DFT results

α-cristobalite SiO₂(101) surface with a single-silanol density of 4.9 nm⁻², reaction O-Fe(C5H5)* + NH3 → O-Fe(NH2)* + CpH (co-reactant's ligand exchange; following O-H* + FeCp2 → O-Fe(C5H5)* + CpH; the grafted Fe is bonded to one O and one OH of the surface), in-plane supercell area 1.63 nm² by transition-state theory on r²SCAN+rVV10 (remark: this method missed its lab check on barriers; a lower path may exist; the products lie above the transition state) -> log10[k(400 °C)/s⁻¹], starting from the adsorbed state 2.1